DFT results

Within r2SCAN+rVV10, MoP(10-10) on top of SnO2(110), coincidence cell 3 is found to have a shortest nearest-neighbour distance across the interface of 1.67 Å and a dipole potential step across the interface of -0.557 eV. Within r2SCAN+rVV10 with HSE06 band edges, Ba3V2O8(0001) grown on Sr3V2O8(0001) is found to have a VBO (film − the substrate) of -0.223 eV and a CBO (film − the substrate) of -0.114 eV.